{"formula": "orthorhombic Ca₂MnO₃", "sg": "Fddd, no. 70", "xc": "r²SCAN", "average volume per atom [Å^3/atom]": 12.7}